Computed values

formula & system & method & remark & result \\
\hline
interstitial hydrogen in amorphous indium gallium zinc oxide (In:Ga:Zn = 2:2:1) & model 2 (168 atoms/cell), Fermi level at E$_{C}$, reservoir ½H$_{2}$ & HSE06 hybrid DFT & a learned potential made the glass; the activation energy is too high, to judge by measurements & ΔE$_{f}$(min) + ΔE$_{m}$(long-range) for charge state +1 0.24 eV \\
interstitial hydrogen in amorphous indium zinc oxide (In:Zn = 2:1) & model 4 (168 atoms/cell), Fermi level at E$_{C}$, reservoir ½H$_{2}$ & HSE06 (relaxed in HSE06) & a learned potential made the glass; the activation energy is too high, to judge by measurements & ΔE$_{f}$(min) + ΔE$_{m}$(long-range) for charge state +1 -0.20 eV \\
O vacancy in amorphous In–Ga–Zn–O with a cation ratio In:Ga:Zn of 1:2:1 & model 8 (171 atoms/cell), Fermi level at E$_{C}$, reservoir ½O$_{2}$ & r2SCAN meta-GGA & a learned potential made the glass; not checked against measurements; corrected for the glass's own relaxation & ΔE$_{f}$(min) + ΔE$_{m}$(long-range) for charge state +2 3.76 eV \\
an O vacancy in amorphous In-Ga oxide (In:Ga = 1:1) & 180-atom sample no. 4, Fermi level at the conduction band minimum, against ½O2 & HSE06 (relaxed in HSE06) & a learned potential made the glass; not checked against measurements; corrected for the glass's own relaxation & ΔE$_{f}$(min) + ΔE$_{m}$(long-range) for charge state +2 3.71 eV \\
H interstitial defect in amorphous InGaZnO$_{4}$, cooling rate = 270 K/ps & model 5 (168 atoms/cell), Fermi level at E$_{C}$, reservoir ½H$_{2}$ & HSE06 hybrid DFT & a learned potential made the glass; the activation energy is too high, to judge by measurements; the highest saddle's energy is only estimated & ΔE$_{f}$(min) + ΔE$_{m}$(long-range) for charge state +1 0.11 eV \\
an O vacancy in amorphous In-Ga-Zn oxide (In:Ga:Zn = 1:3:6) & 154-atom sample no. 8, Fermi level at the conduction band minimum, against ½O2 & HSE06 (relaxed in HSE06) & a learned potential made the glass; not checked against measurements & ΔE$_{f}$(min) + ΔE$_{m}$(long-range) for charge state +2 3.69 eV \\
oxygen vacancy in amorphous In–Zn–O (In:Zn = 1:1) & average over samples, Fermi energy at the conduction band bottom, with respect to ½O$_{2}$ & r2SCAN meta-GGA & a learned potential made the glass; not checked against measurements & ΔE$_{f}$(min) + ΔE$_{m}$(long-range) for charge state +2 2.60 eV \\
interstitial H in amorphous In-Ga-Zn oxide (In:Ga:Zn = 1:3:2) & 168-atom sample no. 8, Fermi level at the conduction band minimum, against ½H2 & DD-PBE0 & a learned potential made the glass; the activation energy is too high, to judge by measurements & ΔE$_{f}$(min) + ΔE$_{m}$(long-range) for charge state +1 1.05 eV \\
an O vacancy in amorphous Ga-Zn oxide (Ga:Zn = 1:2) & mean over samples, Fermi level at the conduction band minimum, against ½O2 & HISS & a learned potential made the glass; not checked against measurements & ΔE$_{f}$(min) + ΔE$_{m}$(long-range) for charge state +2 5.68 eV \\
oxygen vacancy in amorphous In–Zn–O (In:Zn = 1:3) & model 4 (153 atoms/cell), Fermi level at E$_{C}$, reservoir ½O$_{2}$ & r2SCAN meta-GGA & a learned potential made the glass; not checked against measurements & ΔE$_{f}$(min) + ΔE$_{m}$(long-range) for charge state +2 2.99 eV \\
interstitial hydrogen in amorphous indium gallium zinc oxide (In:Ga:Zn = 2:1:3) & model 3 (162 atoms/cell), Fermi level at E$_{C}$, reservoir ½H$_{2}$ & r2SCAN meta-GGA & a learned potential made the glass; the activation energy is too high, to judge by measurements & ΔE$_{f}$(min) + ΔE$_{m}$(long-range) for charge state +1 0.02 eV \\
O vacancy in amorphous In–Ga–Zn–O with a cation ratio In:Ga:Zn of 4:2:3 & model 1 (168 atoms/cell), Fermi level at E$_{C}$, reservoir ½O$_{2}$ & HSE06 (relaxed in HSE06) & a learned potential made the glass; not checked against measurements & ΔE$_{f}$(min) + ΔE$_{m}$(long-range) for charge state +2 3.60 eV \\
O vacancy in amorphous In–Ga–Zn–O with a cation ratio In:Ga:Zn of 1:1:2 & model 3 (162 atoms/cell), Fermi level at E$_{C}$, reservoir ½O$_{2}$ & HSE06 hybrid DFT & a learned potential made the glass; not checked against measurements & ΔE$_{f}$(min) + ΔE$_{m}$(long-range) for charge state +2 3.61 eV \\
interstitial H in amorphous In-Ga oxide (In:Ga = 2:1) & 180-atom sample no. 5, Fermi level at the conduction band minimum, against ½H2 & HISS & a learned potential made the glass; the activation energy is too high, to judge by measurements; the highest saddle's energy is only estimated & ΔE$_{f}$(min) + ΔE$_{m}$(long-range) for charge state +1 0.26 eV \\
interstitial hydrogen in amorphous gallium zinc oxide (Ga:Zn = 1:1) & model 3 (162 atoms/cell), Fermi level at E$_{C}$, reservoir ½H$_{2}$ & r2SCAN meta-GGA & a learned potential made the glass; the activation energy is too high, to judge by measurements & ΔE$_{f}$(min) + ΔE$_{m}$(long-range) for charge state +1 0.60 eV \\
interstitial hydrogen in amorphous indium gallium oxide (In:Ga = 1:5) & model 1 (180 atoms/cell), Fermi level at E$_{C}$, reservoir ½H$_{2}$ & r2SCAN meta-GGA & a learned potential made the glass; the activation energy is too high, to judge by measurements & ΔE$_{f}$(min) + ΔE$_{m}$(long-range) for charge state +1 0.75 eV \\
interstitial hydrogen in amorphous indium gallium zinc oxide (In:Ga:Zn = 2:1:1) & model 4 (171 atoms/cell), Fermi level at E$_{C}$, reservoir ½H$_{2}$ & DD-PBE0 & a learned potential made the glass; the activation energy is too high, to judge by measurements & ΔE$_{f}$(min) + ΔE$_{m}$(long-range) for charge state +1 0.32 eV \\
O vacancy in amorphous In–Ga–Zn–O with a cation ratio In:Ga:Zn of 3:1:2 & model 4 (168 atoms/cell), Fermi level at E$_{C}$, reservoir ½O$_{2}$ & HSE06 hybrid DFT & a learned potential made the glass; not checked against measurements; corrected for the glass's own relaxation & ΔE$_{f}$(min) + ΔE$_{m}$(long-range) for charge state +2 3.01 eV \\
oxygen vacancy in amorphous In$_{2}$O$_{3}$ & model 5 (180 atoms/cell), Fermi level at E$_{C}$, reservoir ½O$_{2}$ & HISS & a learned potential made the glass; not checked against measurements & ΔE$_{f}$(min) + ΔE$_{m}$(long-range) for charge state +2 2.86 eV \\
interstitial hydrogen in amorphous Ga$_{2}$O$_{3}$ & model 3 (180 atoms/cell), Fermi level at E$_{C}$, reservoir ½H$_{2}$ & HISS & a learned potential made the glass; the activation energy is too high, to judge by measurements & ΔE$_{f}$(min) + ΔE$_{m}$(long-range) for charge state +1 1.48 eV \\
interstitial hydrogen in amorphous gallium zinc oxide (Ga:Zn = 2:1) & model 7 (168 atoms/cell), Fermi level at E$_{C}$, reservoir ½H$_{2}$ & DD-PBE0 & a learned potential made the glass; the activation energy is too high, to judge by measurements & ΔE$_{f}$(min) + ΔE$_{m}$(long-range) for charge state +1 1.49 eV \\
interstitial hydrogen in amorphous indium gallium zinc oxide (In:Ga:Zn = 10:1:1) & model 2 (177 atoms/cell), Fermi level at E$_{C}$, reservoir ½H$_{2}$ & HISS & a learned potential made the glass; the activation energy is too high, to judge by measurements & ΔE$_{f}$(min) + ΔE$_{m}$(long-range) for charge state +1 0.27 eV \\
an O vacancy in amorphous In-Zn oxide (In:Zn = 1:5) & 150-atom sample no. 1, Fermi level at the conduction band minimum, against ½O2 & r2SCAN meta-GGA & a learned potential made the glass; not checked against measurements; corrected for the glass's own relaxation & ΔE$_{f}$(min) + ΔE$_{m}$(long-range) for charge state +2 2.72 eV \\
oxygen vacancy in amorphous In–Zn–O (In:Zn = 1:2) & model 4 (156 atoms/cell), Fermi level at E$_{C}$, reservoir ½O$_{2}$ & DD-PBE0 & a learned potential made the glass; not checked against measurements & ΔE$_{f}$(min) + ΔE$_{m}$(long-range) for charge state +2 3.10 eV \\